With r2SCAN + spin-orbit coupling, we obtain for hole transport in Ag2CdGeTe3Se in Cm (remark: The undoped crystal's own electrons and holes change the coefficient by 10 μV/K or more up to 10¹⁸ per cm³ at 300 K, up to 10¹⁹ at 600 K and up to 10²⁰ at 900 K, and the second set's often at heavier doping and lower temperature too. Those values, of which some even have their sign reversed, hang on the gap, and on giving electrons and holes the same relaxation time. r2SCAN usually makes a gap too narrow. HSE06 gives these bands a gap of 0.50 eV) an absolute Seebeck coefficient S(T = 300 K) at doping level N = 1e+18 cm⁻³ of 315 uV/K, an absolute Seebeck coefficient S(T = 300 K) at doping level N = 1e+19 cm⁻³ of 194 uV/K, an absolute Seebeck coefficient S(T = 300 K) at doping level N = 1e+20 cm⁻³ of 102 uV/K and an absolute Seebeck coefficient S(T = 300 K) at doping level N = 1e+21 cm⁻³ of 56 uV/K.

Calculations on hole transport in BiTeSe3 in P2_1/m with HSE06 + spin-orbit coupling yield an absolute Seebeck coefficient S(T = 300 K) at doping level N = 1e+18 cm⁻³ of -1 uV/K, an absolute Seebeck coefficient S(T = 300 K) at doping level N = 1e+19 cm⁻³ of -1 uV/K, an absolute Seebeck coefficient S(T = 300 K) at doping level N = 1e+20 cm⁻³ of 0 uV/K and an absolute Seebeck coefficient S(T = 300 K) at doping level N = 1e+21 cm⁻³ of 4 uV/K.

With r2SCAN + spin-orbit coupling, we obtain for electrons in the conduction band of DyCuSn in P6_3mc (remark: The undoped crystal's own electrons and holes change the coefficient by 10 μV/K or more up to 10²¹ per cm³ at 300 K, up to 10²¹ at 600 K and up to 10²¹ at 900 K, and the second set's often at heavier doping and lower temperature too. Those values hang on the overlap, and on giving electrons and holes the same relaxation time. r2SCAN can close a real gap. In the DFT code and without spin-orbit coupling, HSE06 gives these bands no gap) an absolute Seebeck coefficient S(T = 300 K) at doping level N = 1e+18 cm⁻³ of -13 uV/K, an absolute Seebeck coefficient S(T = 300 K) at doping level N = 1e+19 cm⁻³ of -13 uV/K, an absolute Seebeck coefficient S(T = 300 K) at doping level N = 1e+20 cm⁻³ of -14 uV/K and an absolute Seebeck coefficient S(T = 300 K) at doping level N = 1e+21 cm⁻³ of -13 uV/K.

Calculations on hole transport in SrYCuTeS2 in Cmcm with r2SCAN + spin-orbit coupling (remark: The undoped crystal's own electrons and holes change the coefficient by 10 μV/K or more up to 10¹⁸ per cm³ at 900 K, and the second set's often at heavier doping and lower temperature too. Those values hang on the gap, and on giving electrons and holes the same relaxation time. r2SCAN usually makes a gap too narrow. HSE06 gives these bands a gap of 1.42 eV) yield an absolute Seebeck coefficient S(T = 300 K) at doping level N = 1e+18 cm⁻³ of 531 uV/K, an absolute Seebeck coefficient S(T = 300 K) at doping level N = 1e+19 cm⁻³ of 333 uV/K, an absolute Seebeck coefficient S(T = 300 K) at doping level N = 1e+20 cm⁻³ of 139 uV/K and an absolute Seebeck coefficient S(T = 300 K) at doping level N = 1e+21 cm⁻³ of 18 uV/K.

Calculations on electrons in Ag2Te4O11 in P-1 with r2SCAN + spin-orbit coupling yield an absolute Seebeck coefficient S(T = 300 K) at doping level N = 1e+18 cm⁻³ of -510 uV/K, an absolute Seebeck coefficient S(T = 300 K) at doping level N = 1e+19 cm⁻³ of -315 uV/K, an absolute Seebeck coefficient S(T = 300 K) at doping level N = 1e+20 cm⁻³ of -151 uV/K and an absolute Seebeck coefficient S(T = 300 K) at doping level N = 1e+21 cm⁻³ of -65 uV/K.

With r2SCAN + spin-orbit coupling, we obtain for hole transport in Cs2LiAsO4 in Cmc2_1 (remark: The holes are so heavy that they may hop rather than move in bands, which the calculation assumes) an absolute Seebeck coefficient S(T = 300 K) at doping level N = 1e+18 cm⁻³ of 766 uV/K, an absolute Seebeck coefficient S(T = 300 K) at doping level N = 1e+19 cm⁻³ of 568 uV/K, an absolute Seebeck coefficient S(T = 300 K) at doping level N = 1e+20 cm⁻³ of 370 uV/K and an absolute Seebeck coefficient S(T = 300 K) at doping level N = 1e+21 cm⁻³ of 172 uV/K.

With HSE06 + spin-orbit coupling, we obtain for electrons in Ca2Bi2O5 in P21/c an absolute Seebeck coefficient S(T = 300 K) at doping level N = 1e+18 cm⁻³ of -574 uV/K, an absolute Seebeck coefficient S(T = 300 K) at doping level N = 1e+19 cm⁻³ of -376 uV/K, an absolute Seebeck coefficient S(T = 300 K) at doping level N = 1e+20 cm⁻³ of -187 uV/K and an absolute Seebeck coefficient S(T = 300 K) at doping level N = 1e+21 cm⁻³ of -36 uV/K.

With r2SCAN + spin-orbit coupling, we obtain for hole transport in TiSn7O16 in Immm an absolute Seebeck coefficient S(T = 300 K) at doping level N = 1e+18 cm⁻³ of 550 uV/K, an absolute Seebeck coefficient S(T = 300 K) at doping level N = 1e+19 cm⁻³ of 353 uV/K, an absolute Seebeck coefficient S(T = 300 K) at doping level N = 1e+20 cm⁻³ of 170 uV/K and an absolute Seebeck coefficient S(T = 300 K) at doping level N = 1e+21 cm⁻³ of 51 uV/K.

Calculations on holes in NaCuSe in P4/nmm with HSE06 + spin-orbit coupling yield an absolute Seebeck coefficient S(T = 300 K) at doping level N = 1e+18 cm⁻³ of 486 uV/K, an absolute Seebeck coefficient S(T = 300 K) at doping level N = 1e+19 cm⁻³ of 299 uV/K, an absolute Seebeck coefficient S(T = 300 K) at doping level N = 1e+20 cm⁻³ of 163 uV/K and an absolute Seebeck coefficient S(T = 300 K) at doping level N = 1e+21 cm⁻³ of 66 uV/K.

Calculations on hole transport in C4H12F2Ga2N2O8P2 in P-1 with r2SCAN + spin-orbit coupling (remark: The holes are so heavy that they may hop rather than move in bands, which the calculation assumes) yield an absolute Seebeck coefficient S(T = 300 K) at doping level N = 1e+18 cm⁻³ of 761 uV/K, an absolute Seebeck coefficient S(T = 300 K) at doping level N = 1e+19 cm⁻³ of 563 uV/K, an absolute Seebeck coefficient S(T = 300 K) at doping level N = 1e+20 cm⁻³ of 364 uV/K and an absolute Seebeck coefficient S(T = 300 K) at doping level N = 1e+21 cm⁻³ of 164 uV/K.

Calculations on electrons in the conduction band of CaMgIn4S8 in R3m with HSE06 + spin-orbit coupling yield an absolute Seebeck coefficient S(T = 300 K) at doping level N = 1e+18 cm⁻³ of -252 uV/K, an absolute Seebeck coefficient S(T = 300 K) at doping level N = 1e+19 cm⁻³ of -93 uV/K and an absolute Seebeck coefficient S(T = 300 K) at doping level N = 1e+20 cm⁻³ of -24 uV/K.

Calculations on holes in LuPdAs in P-62m with HSE06 + spin-orbit coupling yield an absolute Seebeck coefficient S(T = 300 K) at doping level N = 1e+18 cm⁻³ of -6 uV/K, an absolute Seebeck coefficient S(T = 300 K) at doping level N = 1e+19 cm⁻³ of -6 uV/K, an absolute Seebeck coefficient S(T = 300 K) at doping level N = 1e+20 cm⁻³ of -1 uV/K and an absolute Seebeck coefficient S(T = 300 K) at doping level N = 1e+21 cm⁻³ of 23 uV/K.

With HSE06 + spin-orbit coupling, we obtain for holes in Ba2AlTe4 in P21/m an absolute Seebeck coefficient S(T = 300 K) at doping level N = 1e+18 cm⁻³ of 19 uV/K, an absolute Seebeck coefficient S(T = 300 K) at doping level N = 1e+19 cm⁻³ of 18 uV/K, an absolute Seebeck coefficient S(T = 300 K) at doping level N = 1e+20 cm⁻³ of -19 uV/K and an absolute Seebeck coefficient S(T = 300 K) at doping level N = 1e+21 cm⁻³ of 6 uV/K.

With HSE06 + spin-orbit coupling, we obtain for hole transport in Sr3GeO in Imma an absolute Seebeck coefficient S(T = 300 K) at doping level N = 1e+18 cm⁻³ of 326 uV/K, an absolute Seebeck coefficient S(T = 300 K) at doping level N = 1e+19 cm⁻³ of 167 uV/K, an absolute Seebeck coefficient S(T = 300 K) at doping level N = 1e+20 cm⁻³ of 74 uV/K and an absolute Seebeck coefficient S(T = 300 K) at doping level N = 1e+21 cm⁻³ of 25 uV/K.

Calculations on electrons in the conduction band of NaSr3Be3(BO3)3F4 in R3m with r2SCAN + spin-orbit coupling yield an absolute Seebeck coefficient S(T = 300 K) at doping level N = 1e+18 cm⁻³ of -413 uV/K, an absolute Seebeck coefficient S(T = 300 K) at doping level N = 1e+19 cm⁻³ of -221 uV/K and an absolute Seebeck coefficient S(T = 300 K) at doping level N = 1e+20 cm⁻³ of -73 uV/K.

Calculations on hole transport in SrZr(BO3)2 in R-3 with HSE06 + spin-orbit coupling yield an absolute Seebeck coefficient S(T = 300 K) at doping level N = 1e+18 cm⁻³ of 698 uV/K, an absolute Seebeck coefficient S(T = 300 K) at doping level N = 1e+19 cm⁻³ of 500 uV/K, an absolute Seebeck coefficient S(T = 300 K) at doping level N = 1e+20 cm⁻³ of 306 uV/K and an absolute Seebeck coefficient S(T = 300 K) at doping level N = 1e+21 cm⁻³ of 136 uV/K.

With HSE06 + spin-orbit coupling, we obtain for electrons in the conduction band of C20H12FeN8Pt in P-1 (remark: The electrons are so heavy that they may hop rather than move in bands, which the calculation assumes) an absolute Seebeck coefficient S(T = 300 K) at doping level N = 1e+18 cm⁻³ of -736 uV/K, an absolute Seebeck coefficient S(T = 300 K) at doping level N = 1e+19 cm⁻³ of -537 uV/K, an absolute Seebeck coefficient S(T = 300 K) at doping level N = 1e+20 cm⁻³ of -338 uV/K and an absolute Seebeck coefficient S(T = 300 K) at doping level N = 1e+21 cm⁻³ of -125 uV/K.

With HSE06 + spin-orbit coupling, we obtain for electrons in the conduction band of Ca3SiO in Pm-3m an absolute Seebeck coefficient S(T = 300 K) at doping level N = 1e+18 cm⁻³ of -339 uV/K, an absolute Seebeck coefficient S(T = 300 K) at doping level N = 1e+19 cm⁻³ of -159 uV/K and an absolute Seebeck coefficient S(T = 300 K) at doping level N = 1e+20 cm⁻³ of -52 uV/K.

With HSE06 + spin-orbit coupling, we obtain for hole transport in W2MoSe4S2 in P3m1 an absolute Seebeck coefficient S(T = 300 K) at doping level N = 1e+18 cm⁻³ of 423 uV/K, an absolute Seebeck coefficient S(T = 300 K) at doping level N = 1e+19 cm⁻³ of 225 uV/K, an absolute Seebeck coefficient S(T = 300 K) at doping level N = 1e+20 cm⁻³ of 62 uV/K and an absolute Seebeck coefficient S(T = 300 K) at doping level N = 1e+21 cm⁻³ of 28 uV/K.

With HSE06 + spin-orbit coupling, we obtain for holes in α-Mg3Bi2 in P-3m1 an absolute Seebeck coefficient S(T = 300 K) at doping level N = 1e+18 cm⁻³ of -35 uV/K, an absolute Seebeck coefficient S(T = 300 K) at doping level N = 1e+19 cm⁻³ of -35 uV/K, an absolute Seebeck coefficient S(T = 300 K) at doping level N = 1e+20 cm⁻³ of -31 uV/K and an absolute Seebeck coefficient S(T = 300 K) at doping level N = 1e+21 cm⁻³ of 22 uV/K.

Calculations on electrons in the conduction band of Ca2ZnBi2 in Cmc2_1 with HSE06 + spin-orbit coupling yield an absolute Seebeck coefficient S(T = 300 K) at doping level N = 1e+18 cm⁻³ of -20 uV/K, an absolute Seebeck coefficient S(T = 300 K) at doping level N = 1e+19 cm⁻³ of -29 uV/K, an absolute Seebeck coefficient S(T = 300 K) at doping level N = 1e+20 cm⁻³ of -50 uV/K and an absolute Seebeck coefficient S(T = 300 K) at doping level N = 1e+21 cm⁻³ of -19 uV/K.

With HSE06 + spin-orbit coupling, we obtain for electrons in the conduction band of zirconium(I) bromide in R-3m an absolute Seebeck coefficient S(T = 300 K) at doping level N = 1e+18 cm⁻³ of 44 uV/K, an absolute Seebeck coefficient S(T = 300 K) at doping level N = 1e+19 cm⁻³ of -53 uV/K, an absolute Seebeck coefficient S(T = 300 K) at doping level N = 1e+20 cm⁻³ of -314 uV/K and an absolute Seebeck coefficient S(T = 300 K) at doping level N = 1e+21 cm⁻³ of -150 uV/K.

Calculations on electrons in the conduction band of pseudobrookite-type aluminium titanate with HSE06 + spin-orbit coupling yield an absolute Seebeck coefficient S(T = 300 K) at doping level N = 1e+18 cm⁻³ of -618 uV/K, an absolute Seebeck coefficient S(T = 300 K) at doping level N = 1e+19 cm⁻³ of -421 uV/K, an absolute Seebeck coefficient S(T = 300 K) at doping level N = 1e+20 cm⁻³ of -229 uV/K and an absolute Seebeck coefficient S(T = 300 K) at doping level N = 1e+21 cm⁻³ of -92 uV/K.

With HSE06 + spin-orbit coupling, we obtain for electrons in BaAu2(SO4)4 in C2/m (remark: The electrons are so heavy that they may hop rather than move in bands, which the calculation assumes) an absolute Seebeck coefficient S(T = 300 K) at doping level N = 1e+18 cm⁻³ of -749 uV/K, an absolute Seebeck coefficient S(T = 300 K) at doping level N = 1e+19 cm⁻³ of -551 uV/K, an absolute Seebeck coefficient S(T = 300 K) at doping level N = 1e+20 cm⁻³ of -351 uV/K and an absolute Seebeck coefficient S(T = 300 K) at doping level N = 1e+21 cm⁻³ of -142 uV/K.